Computed values

When a Zn atom (bonded to 4 O; 3.91 Å from the defect) at an O vacancy with one H 3.6 Å away (charge -1; as H on metal; the missing O was bonded to 1 In, 2 Ga and 1 Zn; the metals nearest to the vacant site are Ga at 1.3 Å, In at 1.7 Å, Zn at 2.7 Å, Ga at 3.1 Å and Zn at 3.3 Å) in amorphous In-Ga-Zn oxide (In:Ga:Zn = 2:1:3) is calculated with DFT-r2SCAN (remark: not checked against measurements; a learned potential made the glass; metals trap two of the electrons, and in HSE06 such forms are almost never as stable as charge +1; without the cell's charged background, about 0.2 eV higher per unit of positive charge; with the core hole its sign may differ), the Zn 1s BE shift (initial state only) vs. mean Zn BE of the defect-free film is 0.03 eV and the ΔEB(Zn 1s, initial state) with respect to the same site in the defect-free cell is 0.12 eV. When a Zn atom (bonded to 4 O; 3.52 Å from the defect) at an O vacancy (charge +2; the missing O was bonded to 2 Ga and 1 Zn; nearest metals Ga at 1.9 Å, Zn at 2.2 Å, Zn at 3.3 Å, Zn at 3.5 Å and Zn at 3.5 Å) in amorphous ternary oxide containing gallium and zinc in a mole ratio of 1 to 5 is calculated with DFT-r2SCAN (remark: not checked against measurements; a learned potential made the glass; includes a lasting rearrangement of the glass; without the cell's charged background, about 0.2 eV higher per unit of positive charge; with the core hole its sign may differ), the Zn 1s BE shift (initial state only) vs. mean Zn BE of the defect-free film is -0.24 eV and the ΔEB(Zn 1s, initial state) with respect to the same site in the defect-free cell is 0.20 eV. We ran DFT-r2SCAN on a Zn atom (bonded to 4 O; 3.38 Å from the defect) at interstitial H (charge -1; as a hydroxyl; nearest metals Zn at 2.5 Å, Zn at 2.7 Å, In at 2.8 Å, Zn at 2.8 Å and In at 3.1 Å) in amorphous ternary oxide containing indium and zinc in a mole ratio of 1 to 2 (remark: not checked against measurements; a learned potential made the glass; it may ionize in a larger cell; metals trap two of the electrons, and in HSE06 such forms are almost never as stable as charge +1; includes a lasting rearrangement of the glass; without the cell's charged background, about 0.2 eV higher per unit of positive charge; with the core hole its sign may differ) and found that its Zn 1s BE shift (initial state only) vs. mean Zn BE of the defect-free film is 0.04 eV and its ΔEB(Zn 1s, initial state) with respect to the same site in the defect-free cell is 0.16 eV.